Within r2SCAN+rVV10, a freestanding (110)-oriented film of rocksalt GaN (Fm-3m, 10 cation layers thick) (double-sided adsorption, 5 H2O per side per (2×2) cell of 50 Å²) (remark: the same calculation in HSE06 missed its lab check; sensitive to the arrangement of H; the k-mesh can miss a band edge) is found to have an ionisation energy (from the bulk band edge, mean of both faces) of 3.50 eV. an unsupported 6-cation-layer slab model of the brookite TiO2 (010) surface (5 adsorbed H2O per face per 47 Å² surface unit cell, indices based on a 9.2 × 5.4 × 5.1 Å unit cell) was studied in r2SCAN+rVV10 (remark: the same calculation in HSE06 missed its lab check; some molecules are loosely bound and turn easily; sensitive to the arrangement of H; the k-mesh can miss a band edge), where its ionisation energy (from the bulk band edge, mean of both faces) equals 7.10 eV. a free-standing (010) slab of antipolar orthorhombic (Pbca) Hf0.5Zr0.5O2 with 6 cation layers (hkl for a 10.0 × 5.2 × 5.1 Å cell, Hf/Zr planes alternating, 2 × (O → NH) per face per 51 Å²) was studied in r2SCAN+rVV10 (remark: not checked against measurements; sensitive to the arrangement of H; the k-mesh can miss a band edge), where its ionisation energy (face with the higher vacuum level) equals 6.71 eV, its ionisation energy (face with the lower vacuum level) equals 6.55 eV, its electron affinity (face with the higher vacuum level) equals 3.36 eV, its electron affinity (face with the lower vacuum level) equals 3.21 eV and its calculated band gap (counting any surface states) equals 3.4 eV. a freestanding (001)-oriented ZrO2 thin film 6 cation layers thick, cut from the ferroelectric orthorhombic Pca2_1 phase (polar c axis, 1 × 2 in-plane cell, 2 OH⁻/H⁺ pairs (OH⁻ added to the positive face, H⁺ to the negative face), Al_Zr and F_O co-doping at 1 and 1 per 53 Å² cell, dopants in the middle layers) was studied in r2SCAN+rVV10 (remark: not checked against measurements; sensitive to the arrangement of H; the k-mesh can miss a band edge), where its ionisation energy (polarization's positive face) equals 6.71 eV, its ionisation energy (polarization's negative face) equals 7.27 eV, its electron affinity (polarization's positive face) equals 2.68 eV, its electron affinity (polarization's negative face) equals 3.24 eV and its calculated band gap (counting any surface states) equals 4.0 eV. a freestanding (0001)-oriented α-Al2O3 (corundum structure, R-3c) film 7 cation layers thick ((hkl) relative to a 4.8 Å × 4.8 Å × 13.0 Å cell, 2 × 2 in-plane supercell, adsorbate-free, 1 La on Al sites per 78 Å² cell, dopants in the slab's central layers) was studied in r2SCAN+rVV10 (remark: not checked against measurements; the k-mesh can miss a band edge), where its ionisation energy (face with the higher vacuum level) equals 6.38 eV, its ionisation energy (face with the lower vacuum level) equals 5.72 eV, its electron affinity (face with the higher vacuum level) equals 1.90 eV, its electron affinity (face with the lower vacuum level) equals 1.23 eV and its calculated band gap (counting any surface states) equals 4.5 eV. Within one-shot HSE06 on r2SCAN+rVV10 orbitals and geometries, a freestanding (001)-oriented Hf0.5Zr0.5O2 thin film 6 cation layers thick, cut from the ferroelectric orthorhombic Pca2_1 phase (polar axis c, Hf and Zr in alternate planes, 1×2 cell, with 2 × (OH⁻ added on the positive face and H⁺ added on the negative face), doped with 1 Ce for Hf per 53 Å² cell, dopants in the outermost cation layer at the polarization's positive face) (remark: not checked against measurements; sensitive to the arrangement of H; the k-mesh can miss a band edge) is found to have an ionisation energy (polarization's positive face) of 7.60 eV, an ionisation energy (polarization's negative face) of 6.59 eV, an electron affinity (polarization's positive face) of 3.00 eV, an electron affinity (polarization's negative face) of 1.99 eV and a calculated band gap (counting any surface states) of 4.6 eV. Within one-shot HSE06 on r2SCAN+rVV10 orbitals and geometries, a free-standing (100) film of 6 cation layers cut from rutile (P42/mnm) SnO2 (2×1 cell, with 1 × (3 O replaced by 2 N) on each face per 30 Å² cell) (remark: not checked against measurements; the k-mesh can miss a band edge) is found to have an ionisation energy (mean of both faces) of 6.87 eV, an electron affinity (mean of both faces) of 4.96 eV and a calculated band gap (counting any surface states) of 1.9 eV. Within r2SCAN+rVV10, a freestanding (010)-oriented HfO2 thin film 6 cation layers thick, cut from the ferroelectric orthorhombic Pca2_1 phase (polar axis c, 2×1 cell, bare, doped with 1 La for Hf and 1 interstitial H per 53 Å² cell, dopants in the outermost cation layer at the face with the higher vacuum level before doping) (remark: not checked against measurements; the k-mesh can miss a band edge) is found to have an ionisation energy (face with the higher vacuum level before doping) of 6.19 eV, an ionisation energy (face with the lower vacuum level before doping) of 8.11 eV, an electron affinity (face with the higher vacuum level before doping) of 1.92 eV, an electron affinity (face with the lower vacuum level before doping) of 3.84 eV and a calculated band gap (counting any surface states) of 4.3 eV. a free-standing (001) film of 6 cation layers cut from monoclinic (P21/c) ZrO2 (2×1 cell, bare, doped with 2 La for Zr and 1 O vacancy per 54 Å² cell, dopants in the middle layers) was studied in one-shot HSE06 on r2SCAN+rVV10 orbitals and geometries (remark: not checked against measurements; the doped film is only metastable; the k-mesh can miss a band edge), where its ionisation energy (face with the higher vacuum level) equals 8.90 eV, its ionisation energy (face with the lower vacuum level) equals 8.53 eV, its electron affinity (face with the higher vacuum level) equals 3.73 eV, its electron affinity (face with the lower vacuum level) equals 3.36 eV and its calculated band gap (counting any surface states) equals 5.2 eV.